stannite-type Ag2ZnGeS4 by DFT (r2SCAN) -> shear modulus 21 GPa, Young's modulus 56 GPa
Cs2MgSnTe4 in I-42m by r²SCAN+rVV10 -> shear modulus 11 GPa, Young's modulus 28 GPa
Ti3Al2O in P4132 by DFT (r2SCAN) -> shear modulus 112 GPa, Young's modulus 271 GPa
MgAl2GeN4 in Cmc21 by DFT (r2SCAN) -> shear modulus 110 GPa, Young's modulus 276 GPa
CoNi3Si8 in Pm-3m by DFT (r2SCAN) -> shear modulus 86 GPa, Young's modulus 221 GPa
B2P2O7F2 in P3 by DFT (r2SCAN) -> shear modulus 26 GPa, Young's modulus 62 GPa
disodium disilicate in P21 by DFT (r2SCAN) -> shear modulus 36 GPa, Young's modulus 87 GPa [measured: Na2Si2O5 (amorphous): shear modulus 22.9 GPa, Young's modulus 60.3 GPa]
PaRu3B in Pm-3m by DFT (r2SCAN) -> shear modulus 118 GPa, Young's modulus 305 GPa
Ge3Ir2S3 in R-3 by r²SCAN+rVV10 -> shear modulus 87 GPa, Young's modulus 214 GPa
SrZn2Ga2N4 in P4/m by DFT (r2SCAN) -> shear modulus 69 GPa, Young's modulus 177 GPa
Y6Bi5Te7 in C222 by r²SCAN+rVV10 -> shear modulus 34 GPa, Young's modulus 87 GPa
Cs2WSe4 in Pnma by r²SCAN+rVV10 -> shear modulus 9 GPa, Young's modulus 22 GPa
Cd2Si3Se4S4 in P-4 by DFT (r2SCAN) -> shear modulus 18 GPa, Young's modulus 45 GPa
Nb2SiTe4 in P21/c, non-spin-polarized by r²SCAN+rVV10 -> shear modulus 25.4 GPa, Young's modulus 62.8 GPa
ZnBe2Te3 in I-4m2 by r²SCAN+rVV10 -> shear modulus 35 GPa, Young's modulus 88 GPa
In3Se2S2 in R-3m by r²SCAN+rVV10 -> shear modulus 19 GPa, Young's modulus 50 GPa